First-principles data

## amorphous mixed oxide of indium, gallium and zinc in the atomic proportions 5:1:3, metal atom (of those within 4 Å) whose 1s level changes most at an O vacancy (charge +2)
HSE06 on r2SCAN geometries results
remark: such values missed their lab check, which had only other elements; a learned potential made the glass; some sites aren't minima in HSE06; some sites include a lasting rearrangement of the glass
mean absolute nuclear quadrupole coupling constant C_Q of indium-115 across 13 sites where that atom is indium: 282 MHz
minimum magnitude of the ¹¹⁵In quadrupolar coupling constant C_Q over 13 In sites: 132 MHz
upper end of the range of ¹¹⁵In C_Q magnitudes at 13 indium sites: 394 MHz
1σ spread in the magnitude of C_Q(¹¹⁵In) across 13 In sites: 73 MHz

## amorphous In-Ga-Zn oxide (In:Ga:Zn = 2:1:3), metal atom (of those within 4 Å) whose 1s level changes most at an O vacancy (charge +2)
HSE06 on r2SCAN geometries results
remark: such values missed their lab check, which had only other elements; a learned potential made the glass; some sites include a lasting rearrangement of the glass
mean absolute nuclear quadrupole coupling constant C_Q of indium-115 across 13 sites where that atom is indium: 331 MHz
minimum magnitude of the ¹¹⁵In quadrupolar coupling constant C_Q over 13 In sites: 126 MHz
upper end of the range of ¹¹⁵In C_Q magnitudes at 13 indium sites: 678 MHz
1σ spread in the magnitude of C_Q(¹¹⁵In) across 13 In sites: 147 MHz
absolute value of C_Q(¹¹⁵In), averaged over the 3 sites with 4-fold oxygen coordination: 358 MHz
absolute value of C_Q(¹¹⁵In), averaged over the 8 sites with 5-fold oxygen coordination: 303 MHz

## amorphous In-Ga-O with In:Ga = 1:2, metal with a share of the trapped electrons at an O vacancy (charge 0)
DFT-r2SCAN results
remark: such values missed their lab check, which had only other elements; a learned potential made the glass; some sites may ionize in a larger cell; some sites include a lasting rearrangement of the glass
absolute value of C_Q(¹¹⁵In), averaged over the 5 sites with 5-fold oxygen coordination: 271 MHz

## low-density a-InGaZnO4 (ρ = 5.53 g/cm³), metal with a share of the trapped electrons at an O vacancy holding one H (charge -1; with two electrons trapped on metals)
DFT-r2SCAN results
remark: such values missed their lab check, which had only other elements; a learned potential made the glass; some sites may ionize in a larger cell; some sites aren't minima in HSE06; some sites include a lasting rearrangement of the glass; most sites are probably less stable than at charge +1
mean absolute nuclear quadrupole coupling constant C_Q of indium-115 across 32 sites where that atom is indium: 320 MHz
minimum magnitude of the ¹¹⁵In quadrupolar coupling constant C_Q over 32 In sites: 141 MHz
upper end of the range of ¹¹⁵In C_Q magnitudes at 32 indium sites: 567 MHz
1σ spread in the magnitude of C_Q(¹¹⁵In) across 32 In sites: 113 MHz
absolute value of C_Q(¹¹⁵In), averaged over the 12 sites with 3-fold oxygen coordination: 357 MHz
absolute value of C_Q(¹¹⁵In), averaged over the 13 sites with 4-fold oxygen coordination: 283 MHz